Calculated properties

gaseous Si(NEtMe)(OMe)3, name: (ethylmethylamino)trimethoxysilane
functional: G0W0@ωB97X-D3(BJ)//ωB97X-D3(BJ)
binding energy of occupied level 1 (counted from the highest, with levels of like energy grouped): 8.7 eV
binding energy of occupied level 2 (counted from the highest, with levels of like energy grouped): 10.7 eV
binding energy of occupied level 3 (counted from the highest, with levels of like energy grouped): 11.2 eV
binding energy of occupied level 4 (counted from the highest, with levels of like energy grouped): 11.5 eV
binding energy of occupied level 5 (counted from the highest, with levels of like energy grouped): 11.7 eV
binding energy of occupied level 6 (counted from the highest, with levels of like energy grouped): 12.0 eV

alpha-quartz silicon dioxide, pair made of a Hf substitutional on Si and F in an interstitial position, total magnetic moment 1 μB for q = 0 and 0 μB for q = -1, metastable configuration at q = -1
functional: DD-r2SCAN
remark: from an extrapolated curve; such barriers missed their lab check, and real ones can be far lower
classical capture barrier from the configuration-coordinate curves (hole capture at charge -1): 0.61 eV

amorphous phase of In-Ga-Zn-O with 1:2:1 cation stoichiometry, O atom (bonded to 2 In and 2 Zn; 3.95 Å from the defect) at an O vacancy (charge 0; the missing O was bonded to 1 In and 3 Ga; nearest metals Ga at 1.4 Å, In at 2.0 Å, Ga at 2.3 Å, Ga at 2.6 Å and Ga at 3.5 Å)
functional: r2SCAN meta-GGA
remark: not checked against measurements; a learned potential made the glass; with the core hole its sign may differ
initial-state O 1s binding-energy shift (relative to its element's mean in the defect-free film): 0.61 eV
initial-state O 1s binding-energy shift (relative to the same atom without the defect): -0.21 eV

elementary step CH₃OH* → CH₃* + OH* over Mo(110) at an (EtCp) precoverage of 2.3 per nm², in-plane cell area 1.75 nm²
functional: optB88-vdW//rev-vdW-DF2
remark: the same calculation in rev-vdW-DF2 missed its lab check on clean surfaces' barriers; it binds differently on the clean surface; the clean surface's cell may differ in width
energy of the transition state less that on the clean surface, both relative to the gas: 0.32 eV